Calculated properties

compound, space group, method, mean atomic volume [Å³/atom]
Ga₂MgTe₄, "P-42m, tetragonal", PBEsol+D3(BJ)-ATM, 30.0